Simulation summary

AgBiRaTe3 (Cmcm), neutral missing Ra atom (V_Ra) by r²SCAN+rVV10 → change of the net moment by a vacancy 0.00 μB
K2Zn3H8 (P21/c) by HSE06 hybrid DFT → calculated least direct gap 4.71 eV
LaPdSb (P63mc) by r2SCAN meta-GGA → volume 25.5 Å³/atom
Al3VZr2(201) surface (Cmcm) by r2SCAN meta-GGA → surface energy 2.00 J/m2
In3Te2Se (C2/m) by the study of doping limits (r²SCAN+rVV10, against HSE06's band edges) → p-type doping limit above the valence-band top -0.22 eV
kyawthuite (bismuth antimonate) (C2/c) by a calculation of effective masses (r²SCAN on HSE06's structure, without spin-orbit coupling) → holes' distance to the next band at their edge 0.21 eV
Mg5O36PtV12(10-1) surface (P-1) by r2SCAN meta-GGA → surface energy 0.62 J/m2
Ag2Ni3O6 (C2/m) by r²SCAN+U → largest atomic moment 1.65 μB, magnetisation 0.00 T, lead of parallel spins over the best other order -11 meV per magnetic atom
Mo2O7V2 (P-1) by r2SCAN meta-GGA → density 5.85 g/cm³, energy above competing phases 34 meV/atom, cohesive energy 6.00 eV/atom, states at Fermi level 0.10 per eV per atom
AgGa2Ti7 (P4/mmm), neutral missing Ti atom (V_Ti) by DFT (PBEsol) → change of the net moment by a vacancy 0.00 μB
MoTe (P63/m) by r2SCAN meta-GGA → bulk modulus 19 GPa
fluorite-type CuAl2 (Fm-3m) by r2SCAN meta-GGA → magnetic moment 0.00 μB/atom
Co2GaSc6 (Immm) by r2SCAN meta-GGA → volume 19.4 Å³/atom
Cd5Hg4S8Te2Zn (C2) by HSE06 hybrid DFT → calculated band gap 0.95 eV
C2Nd28O41 (P3) by HSE06 hybrid DFT (remark: 4f levels left out) → calculated band gap 4.59 eV
KPd4Pt4Si8 (P4) by r2SCAN meta-GGA → volume 18.7 Å³/atom
HfO6Ti2(110) surface (C2/m) by r²SCAN+rVV10 → semilocal electron affinity 4.05 eV, semilocal ionisation energy 7.47 eV
Fe6GeSi (P-6m2) by r2SCAN meta-GGA → density 7.65 g/cm³, energy above competing phases 55 meV/atom, cohesive energy 4.66 eV/atom, states at Fermi level 0.57 per eV per atom
LuWO4Cl (P-1) by r2SCAN meta-GGA → bulk modulus 74 GPa
N4ThZr2 (Cmcm) by HSE06 hybrid DFT → calculated band gap 0.44 eV
Al3Be2Cu5Y2 (C2/m) by r²SCAN, Reuss's bound at 300 K → Reuss bulk modulus at 300 K by r2SCAN 106.2 GPa
Ag7Ga7ReS12Te4Zn (P1) by r2SCAN meta-GGA → largest atomic moment 0.33 μB, magnetisation 0.00 T, lead of parallel spins over the best other order -306 meV per magnetic atom
Co3SeS4 (R3m) by r2SCAN meta-GGA → largest atomic moment 1.94 μB, magnetisation 0.01 T, size of the spin polarisation at Fermi level 7 %, lead of parallel spins over the best other order -26 meV per magnetic atom
Pb2Ta2O7 (Cmc21) by r²SCAN+rVV10 → density 9.64 g/cm³, energy above competing phases 29 meV/atom, cohesive energy 6.43 eV/atom